Computed values

1. TlBiMo2O6 (Pmm2, #25): DFT (LDA) (remark: doubtful: it includes the strain energy of another functional's geometry) enthalpy of formation -1.66 eV atom⁻¹
2. lead monoselenide, 2D slab, uniaxial strain ε_yy = -1%, y in-plane and ⊥ shortest lattice vector: DFT-r2SCAN m_e* 0.14 m_e
3. WReSe4 (P-6m2): DFT (LDA) (remark: doubtful: it includes the strain energy of another functional's geometry) enthalpy of formation -0.35 eV atom⁻¹
4. TiWO5 (Pm, #6), at 5 GPa: DFT-r2SCAN atomic volume 11.6 Å³ per atom